Simulation summary

[r2SCAN] AuKSe (Cmcm, No. 63), (010) facet, 16.3 Å thick layer: γ_surf = 0.2 J m-2
[PBEsol] Bi2O9Si3 (P63/m, No. 176), Ti_Bi, 1 in every 4 substituted: net μ_spin per cell = 1 μ_B, maximum local spin moment = 0.581 μ_B
[HSE06] BrH2ISr2 (P4mm, No. 99), Cl_I, 1 in every 8 substituted: calculated maximum gap around the Fermi energy = 4.692 eV, calculated E_LUMO − E_HOMO = 4.692 eV
[r2SCAN] BiCuPd6 (P4/mmm, No. 123), Cu_Pd^{×} (next to 2 Bi, 2 Cu and 8 Pd), supercell size: 32 atoms, reference: pure elements: energy of formation = 0.1 eV
[r2SCAN+SOC] GeSi3TiZr (C2221, No. 20), V_Zr^{×}, supercell size: 36 atoms, reference: pure elements (remark: doubtful: it includes the strain energy of another functional's geometry): energy of formation = 4.0 eV
[LDA] N2Si (Pa-3, No. 205), Bi_Si, 1 in every 16 substituted (remark: doubtful: the moment doesn't fit the electron count, so bands are partly filled on this k-mesh): net μ_spin per cell = 0.804 μ_B, maximum local spin moment = 0.116 μ_B
[HSE06] H3LiO6Se2 (P1, No. 1): calculated maximum gap around the Fermi energy = 5.995 eV, calculated E_LUMO − E_HOMO = 5.995 eV; vs observed: H3LiO6Se2 (Pc): optical gap = 4.9 eV (single crystal, 298 K, approximate value, optical absorption edge)
[r2SCAN] Y6MnSn2 (P-62m), (10-10) surface, 7.0 Å film: DOS within ~0.2 eV of EF = 0.604 states/eV per atom, spin polarisation near the Fermi level = -63.86 %, maximum local spin moment = 4.064 μ_B
[HSE06] CuTiZr, film with its surfaces parallel to the (110) planes, thickness t ≈ 9 Å: electron work function = 4.0 eV
[TPSS] Al5NbRuTi (P4/mmm, No. 123): volume = 15 Å³ per atom
[vdW-DF3-opt2] Mo3Si2V3 (R32, No. 155), (10-10) facet, 9.7 Å thick layer: electron work function = 4.4 eV
[v2-sregTM] Te6VZr2 (C2/m, No. 12): net spin moment = 0.2 μ_B/atom
[r2SCAN] CrRh2Te4 (C2/m, No. 12), (001) facet, 17.8 Å thick layer: net spin moment = 0.5 μ_B/atom
[r2SCAN] La2Pt3NiAl4 (P-4m2), neutral Pt vacancy (5-fold site), 30-atom cell: DOS within ~0.4 eV of EF = 0.690 states/eV per atom
[LDA] Mo2S5Se3Sn2 (Cm, No. 8), 2D slab, 2-layer-thick film (remark: doubtful: the gap is so narrow that the bands may be crossed or inverted): calculated bandgap energy = 0.1 eV
[r2SCAN+SOC] Cr2Ru (Fd-3m, No. 227): DOS within ~0.4 eV of EF = 0.798 states/eV per atom